Calculated properties

| formula | space group | method | result |
|---|---|---|---|
| (112) tetragonal BiBa<sub>2</sub> surface | I4/mmm, no. 139 | r²SCAN+rVV10 | work function 2.49 eV |
| orthorhombic Sn<sub>3</sub>NiY<sub>3</sub> | Imm2, no. 44 | r²SCAN+rVV10 | magnetic moment 0.00 μB per atom |